Simulation summary

| formula | space group | system | functional | remark | result | experiment |
|---|---|---|---|---|---|---|
| orthorhombic Hg2MnSn2 | Fmmm, orthorhombic | - | vdW-DF-C09 | - | enthalpy of formation 0.1 eV atom⁻¹ | - |
| orthorhombic AsCl2Cu3P2 | Fmm2, orthorhombic | - | GGA-PBE | - | longest As bond length in the first coordination shell 2.293 Å | - |
| zincblende indium monoantimonide | - | under biaxial strain of +2% in the (111) plane, other dimensions fixed | GGA-PBE | - | average nearest-neighbor distance ⟨dNN⟩ 2.897 Å; shortest Sb–neighbor distance in the first coordination shell 2.897 Å; longest Sb bond length in the first coordination shell 2.917 Å | - |
| rutile hafnium(IV) oxide | P4_2/mnm, tetragonal | under biaxial strain of +3.6% in the (001) plane, other dimensions fixed | GGA-PBE | - | static εr 52 | unstrained HfO2 (phase not stated): static permittivity = 25 (bulk value) |
| trigonal GaIn3Se4 | P3m1, trigonal | +2.4% uniaxial deformation along [1-100] | PBE+D3(BJ) | - | mean strain normal to the load axis -0.584 % | - |
| rhombohedral C4NbTa2Ti | R3m, rhombohedral | (0001) plane strained biaxially by +2% | r²SCAN | - | density of states within about 0.2 eV of the Fermi energy 0.307 states/eV per atom | - |
| hexagonal MoNbS4 | P-6m2, hexagonal | -0.75% uniaxial deformation along [11-20] | PBE+D3(BJ) | - | density of states within about 0.2 eV of the Fermi energy 0.425 states/eV per atom; strain energy per atom 0.705 meV/atom; σ (uniaxial, tension positive) -1.449 GPa | - |
| alpha-titanium aluminium carbide 312 | - | +3% uniaxial deformation along [0001] | GGA-PBE | - | density of states within about 0.4 eV of the Fermi energy 0.353 states/eV per atom; strain energy per atom 8.727 meV/atom; σ (uniaxial, tension positive) 7.699 GPa | - |
| tetragonal GePt6Ta | P4/mmm, tetragonal | at 1.5 gigapascals | GGA-PBE | - | density of states within about 0.2 eV of the Fermi energy 0.585 states/eV per atom | - |
| LuFe3B4O12 | R32 | - | r²SCAN | - | magnetization M 0.2 μ_B/atom | - |
| half-Heusler niobium iron antimonide | - | - | SevenNet-l3i5 (machine-learned potential) | without LO-TO splitting | maximum zone-center phonon frequency (no LO-TO splitting) 219 1/cm | - |
| orthorhombic GaIn2Sb3 | C222_1, orthorhombic | - | MACE-MPA-0 (machine-learned potential) | - | atomic volume 34 Å3/atom | - |